Simulation summary

H in a subsurface interstitial site of stepped Ir(211), most stable subsurface site at depths of 2.15 to 4.3 Å, 1.4 H per nm²
functional: rev-vdW-DF2
perpendicular height of hydrogen measured from the outermost atoms of the clean surface: -3.77 Å
nearest-neighbor H–Ir distance: 1.94 Å
Bader net atomic charge Q(H): 0.01 e

interstitial hydrogen impurity just beneath the (0001) face of ruthenium, most stable subsurface site within 2.15 Å of the surface, 1.7 H per nm²
functional: rev-vdW-DF2
perpendicular height of hydrogen measured from the outermost atoms of the clean surface: -0.72 Å
nearest-neighbor H–Ru distance: 1.81 Å
Bader net atomic charge Q(H): -0.17 e

single H-for-Cu substitution 1.0 Å under the terminating Al plane of θ-CuAl2(001), H sits at the side of the vacancy, whose formation is included
functional: rev-vdW-DF2
perpendicular height of hydrogen measured from the outermost atoms of the clean surface: 0.76 Å
distance of H from the ideal lattice position: 2.02 Å
nearest-neighbor H–Al distance: 1.79 Å
Bader net atomic charge Q(H): -0.81 e
maximum host-atom displacement: 0.36 Å

subsurface interstitial H under the Rh(111) surface, 1.8 H atoms/nm², most stable site 2.15 to 4.3 Å deep
functional: rev-vdW-DF2
perpendicular height of hydrogen measured from the outermost atoms of the clean surface: -3.31 Å
nearest-neighbor H–Rh distance: 1.90 Å
Bader net atomic charge Q(H): -0.06 e

the transition state for diffusion of H into the Al/Ir-terminated IrAl(110) surface, 2.0 H atoms/nm², between its most stable site up to 2.15 Å deep and that 2.15 to 4.3 Å deep
functional: rev-vdW-DF2
perpendicular height of hydrogen measured from the outermost atoms of the clean surface: -2.36 Å
nearest-neighbor H–Ir distance: 1.65 Å
nearest-neighbor H–Al distance: 1.79 Å
Bader net atomic charge Q(H): -0.37 e

transition state of hydrogen in-diffusion at the Ni–Si-terminated NiSi(010) surface, axes b < a < c, 1.7 H atoms/nm², between its most stable site on the surface and that up to 2.15 Å deep
functional: rev-vdW-DF2
perpendicular height of hydrogen measured from the outermost atoms of the clean surface: -0.89 Å
nearest-neighbor H–Ni distance: 1.55 Å
nearest-neighbor H–Si distance: 1.77 Å
Bader net atomic charge Q(H): -0.32 e

adatom of hydrogen on the (100)-oriented palladium surface, hydrogen in the energetically favored site, area density 1.6 nm⁻²
functional: rev-vdW-DF2
perpendicular height of hydrogen measured from the outermost atoms of the clean surface: 1.06 Å
nearest-neighbor H–Pd distance: 1.72 Å
Bader net atomic charge Q(H): -0.06 e

Al-terminated Al3Ta(110) with subsurface interstitial H, most stable subsurface site within 2.15 Å of the surface, 1.4 H per nm²
functional: rev-vdW-DF2
perpendicular height of hydrogen measured from the outermost atoms of the clean surface: -1.47 Å
nearest-neighbor H–Ta distance: 1.82 Å
nearest-neighbor H–Al distance: 1.91 Å
Bader net atomic charge Q(H): -1.04 e

interstitial hydrogen impurity just beneath the (111) face of copper, 8 H* per cell, areal density 15.8 nm⁻², weakest-binding one moved to its minimum-energy site in the first 2.15 Å under the surface, other H* staying adsorbed
functional: rev-vdW-DF2
remark: metastable, as a structure with another adatom moved lies lower
perpendicular height of hydrogen measured from the outermost atoms of the clean surface: -0.87 Å
nearest-neighbor H–Cu distance: 1.77 Å
distance from H to its nearest H neighbor in the adlayer: 3.05 Å
Bader net atomic charge Q(H): -0.23 e

adatom of hydrogen on the IrSi(011) surface terminated by silicon atoms, axes b < a < c, the most weakly bound atom of an adsorbed layer of 10.2 H atoms/nm² (8 per cell), with the others left on the surface, most stable site
functional: rev-vdW-DF2
perpendicular height of hydrogen measured from the outermost atoms of the clean surface: 1.62 Å
nearest-neighbor H–Si distance: 1.50 Å
distance from H to its nearest H neighbor in the adlayer: 2.62 Å
Bader net atomic charge Q(H): -0.59 e

adatom of hydrogen on the (110)-oriented tungsten surface, hydrogen in the energetically favored site, area density 1.8 nm⁻²
functional: rev-vdW-DF2
perpendicular height of hydrogen measured from the outermost atoms of the clean surface: 1.11 Å
nearest-neighbor H–W distance: 1.93 Å
Bader net atomic charge Q(H): -0.45 e

transition state of hydrogen in-diffusion at the Al–Ni-terminated NiAl(110) surface, H coverage 1.4 atoms/nm², between the most stable surface site and the most stable subsurface site up to 2.15 Å deep
functional: rev-vdW-DF2
perpendicular height of hydrogen measured from the outermost atoms of the clean surface: -1.27 Å
nearest-neighbor H–Ni distance: 1.60 Å
nearest-neighbor H–Al distance: 1.82 Å
Bader net atomic charge Q(H): -0.53 e

H in a subsurface interstitial site of stepped Mo(321), most stable subsurface site within 2.15 Å of the surface, 1.8 H per nm²
functional: rev-vdW-DF2
perpendicular height of hydrogen measured from the outermost atoms of the clean surface: -2.49 Å
nearest-neighbor H–Mo distance: 1.83 Å
Bader net atomic charge Q(H): -0.46 e